Simulation summary

detailed balance with unit sticking on r²SCAN+rVV10//rev-vdW-DF2 predicts that cyclo-C(CHCH₃)CHCHCHCH adsorbed on Mo(110) (remark: the same calculation in rev-vdW-DF2 missed its lab check on binding energies) has a base-10 logarithm of the desorption rate constant in s⁻¹ at 200 °C of -25.3, a base-10 logarithm of the desorption rate constant in s⁻¹ at 300 °C of -17.6 and a base-10 logarithm of the desorption rate constant in s⁻¹ at 400 °C of -12.3.
detailed balance with unit sticking on optB88-vdW//rev-vdW-DF2 predicts that CF₄* on Ru(0001) (remark: the same calculation in rev-vdW-DF2 missed its lab check on binding energies) has a base-10 logarithm of the desorption rate constant in s⁻¹ at 200 °C of 12.8, a base-10 logarithm of the desorption rate constant in s⁻¹ at 300 °C of 13.0 and a base-10 logarithm of the desorption rate constant in s⁻¹ at 400 °C of 13.1.